At the rev-vdW-DF2 level, the band of the O-H stretch of weakly hydrogen-bonded OH bonded to Ga and In (one mode per cell) at the reacting site after the step O-H* + Si2Cl6 → O-Si(SiCl3)Cl2* + HCl (SiCl3 = trichlorosilyl) on amorphous InGaZnO₄ with 6.9 OH/nm² (1.2 nm² surface cell) (remark: one small patch, and a learned potential made the glass; the product may have lower forms) shows a mean length of the bonds involved in the stretch of 0.978 Å.
According to r2SCAN meta-GGA, single-layer AlGaS₂Se with the α-In₂Se₃ structure, layer sequence S–Al–Se–Ga–S from the bottom (AbBaC-stacked polar form on the polar form's lattice, the polar form being the one with its fourfold metal below) (remark: not checked against measurements) has an energy relative to the polar form of -15.83 meV per 5-atom cell.
At the r2SCAN+rVV10//rev-vdW-DF2 level, the reaction CHCHCHCHC* → CCHCHCHC* + H* on Al/Ru-terminated RuAl(110) (remark: not checked against measurements; the slab's lower magnetic state isn't used) shows a reaction energy at infinite separation of the adsorbed species of -0.72 eV.
According to r2SCAN meta-GGA, an O atom (bonded to 2 In and 1 Zn; 2.96 Å from the defect) at an O vacancy with one H 3.6 Å away (charge -1; as H on metal; the missing O was bonded to 2 In and 2 Zn; the metals nearest to the vacant site are In at 1.8 Å, In at 2.1 Å, Zn at 2.3 Å, Zn at 2.4 Å and In at 3.5 Å) in non-crystalline In–Ga–Zn oxide with [In]:[Ga]:[Zn] = 1:1:4 (remark: not checked against measurements; a learned potential made the glass; it may ionize in a larger cell; metals trap two of the electrons, and in HSE06 such forms are almost never as stable as charge +1; without the cell's charged background, about 0.2 eV higher per unit of positive charge; with the core hole its sign may differ) has an O 1s XPS binding energy shift (initial-state approximation) referenced to the mean of all O sites in the defect-free film of -0.52 eV and an O 1s binding energy shift in the initial-state approximation, relative to the same atom without the defect of -0.28 eV.
At the ωB97X-D3(BJ) level, the gas-phase OA reaction Rh(C₂H₄)₂(acac) + GeH₄ ⟶ RhH(C₂H₄)₂(GeH₃)(acac) (acac: acetylacetonate) shows a q_Hirshfeld(Rh) in the first reactant of 0.36 e, a reacting Ge-H bond distance in reactant 2 of 1.53 Å, a Mayer's bond order for the reacting germanium-hydrogen bond in the second-listed reactant of 0.96 and a net atomic charge of Ge in the second reactant from Hirshfeld analysis of 0.24 e.
At the LC-ωPBE-D3(BJ)/SMD//B3LYP-D4 level, Ti–N bond scission in TiF₃-NH₂ (oxidized Ti nitride surface cluster) by aqueous H₂O₂ with retention of the O–O bond (explicit solvation by 3 further H2O, 1 mol dm⁻³ etchant, mechanism in which the metal first coordinates the new ligand) (remark: this method missed its lab check; no saddle was found, so a constrained structure stands in for it; includes the metal's uptake of water; the metal may hold too few waters) shows a Gibbs free energy change at 25 °C from the separated reactants to transition state 1 (Ti-O bond-forming step) of -72.7 kJ mol⁻¹.
According to harmonic transition-state theory on r2SCAN+rVV10//rev-vdW-DF2, the reaction Ni(acac)* → Ni* + acac* on Al-terminated Ni2Al3(10-11) (acac: acetylacetonate) (remark: the same calculation in rev-vdW-DF2 missed its lab check on barriers; the barrier may be too low, as DFT didn't follow the whole path; the barrier may be far too high, as the path may not begin at the reactant's lowest pose; an earlier saddle may be higher) has a base-10 logarithm of the forward reaction rate constant in s⁻¹ at 200 °C of 1.0, a base-10 logarithm of the forward reaction rate constant in s⁻¹ at 300 °C of 3.3, a base-10 logarithm of the forward reaction rate constant in s⁻¹ at 400 °C of 4.8 and a common logarithm of the rate constant of the back reaction in s⁻¹ per site, at 300 °C and unit coverages of 4.4.
According to r2SCAN meta-GGA, the Σ9 (221)[1-10] symmetric tilt grain boundary in fcc Al (pulled along its normal at 0 K with the lateral lattice held, 80-site bicrystal 5.6 Å across at its narrowest with boundaries 14 Å apart, 450 eV cutoff, strain counted from the clean bicrystal's length, tension positive) has a normal traction at 0% strain of 0.1 GPa, a normal traction at 3% strain of 3.4 GPa, a normal traction at 6% strain of 5.8 GPa, a normal traction at 9% strain of 7.7 GPa, a normal traction at 12% strain of 8.3 GPa and a normal traction at 15% strain of 8.5 GPa.
At the DFT (PBEsol) level, (100) cleavage through a layer of substitutional Si on Fe sites in Fe (Im3̄m) (1 Si per 4 primitive in-plane unit cells (planar density 3.22 × 10¹⁴ cm⁻²), electrically neutral cell, fracture plane between layers initially 1.39 Å apart) shows a maximum local magnetic moment at large rigid separation of 2.89 μB.
At the rev-vdW-DF2 level, the band of the rock of CH3 bonded to three Ru (the lower in wavenumber of 2 such; one mode per cell) at the reacting site after the step SiMe3* → SiMe2* + Me* (earlier: SiMe3(NMe2) dissociates at its bond to NMe2) on bare Ru(0001) (1.0 nm² cell) (remark: such values missed their lab check in r2SCAN+rVV10; the product may have lower forms) shows an ω_harm of 426 1/cm.
According to PW6B95-D3(BJ)//ωB97X-D3(BJ), the product complex of the gas-phase protolysis MnCp2 + HCl → MnCpCl + CpH (sextet) (remark: not checked against measurements; a ground state's spin is unsure) has a H − H(separated reactants) at 298 K of -83.1 kJ mol⁻¹.
According to PBEsol ΔSCF on r2SCAN+rVV10 geometries, a C atom (in C7H18NSi, which has no bond to the surface; bonded to 2 H and 2 C; one of 2 alike) of reacted trimethyl(pyrrolidino)silane (turned into C7H18NSi (with H from the slab, with no bond to the surface)) on TiO₂(001) (anatase, hydroxylated, terminal OH at 4.7 nm⁻²) (adsorption density 0.78 nm⁻²) (remark: not checked against measurements; the real surface's full reconstruction is left out; other products may be lower) has a core-level C 1s binding-energy shift (relative to C bonded to 2 H and 2 C in gaseous SiMe3(NC4H8)) of 0.45 eV.
According to optB88-vdW//rev-vdW-DF2, SiOC(CH3)(CHC(CH3)(O)) adsorbed on Co/Si-terminated CoSi2(110) (remark: the same calculation in rev-vdW-DF2 missed its lab check) has a formation energy (gas-phase reference states: CH₄, H₂O, SiH₄, H₂) of 3.62 eV.
According to transition-state theory with Eckart tunneling on PW6B95-D3(BJ)//ωB97X-D3(BJ), the gas-phase protolysis Ni(dmap)2 + N2H4 → Ni(NH2NH)(dmap) + Hdmap (Hdmap: 1-dimethylamino-2-propanol, dmap: 1-dimethylamino-2-propoxide) (remark: the same calculation in ωB97M-V missed its lab check on rates; spin-contaminated; part of the path wasn't followed, so the barrier may be higher) has a decadic logarithm of the reaction rate constant in cm³ per molecule per second at 100 °C in the high-pressure limit of -23.6, a decadic logarithm of the reaction rate constant in cm³ per molecule per second at 200 °C in the high-pressure limit of -21.6, a decadic logarithm of the reaction rate constant in cm³ per molecule per second at 300 °C in the high-pressure limit of -20.3 and a decadic logarithm of the reaction rate constant in cm³ per molecule per second at 400 °C in the high-pressure limit of -19.3.
According to harmonic transition-state theory on r2SCAN+rVV10//rev-vdW-DF2, the reaction Al(iPr-amd)(CH3)2* → Al(iPr-amd)(CH3)* + CH3* on Co(0001) (iPr-amd: N,N'-diisopropylacetamidinate) (remark: the same calculation in rev-vdW-DF2 missed its lab check on barriers; its magnetic state may differ from rev-vdW-DF2's; no saddle, as the path falls straight to the products) has a base-10 logarithm of the forward reaction rate constant in s⁻¹ at 200 °C of 9.6, a base-10 logarithm of the forward reaction rate constant in s⁻¹ at 300 °C of 9.5, a base-10 logarithm of the forward reaction rate constant in s⁻¹ at 400 °C of 9.5, a common logarithm of the rate constant of the back reaction in s⁻¹ per site, at 300 °C and unit coverages of 3.2 and a log10 γ at 300 °C, γ = reaction probability per gas-surface collision of 0.0.
According to ωB97M-V/C-PCM//B3LYP-D4, the aqueous cleavage of the Si-O bond of Si(CH3)(OH)2-OH (a cluster model of a low-k organosilicate) by water (helped by H3PO4) (3 further explicit waters, etchant at 1 mol/L, associative path) (remark: this method missed its lab check) has a Gibbs energy of activation at 25 °C taken as the largest increase from the reactants or any preceding minimum of 89.7 kJ mol⁻¹ and a log10 of the per-bond transition state theory rate in s⁻¹ at 25 °C in 1 M etchant of -2.9.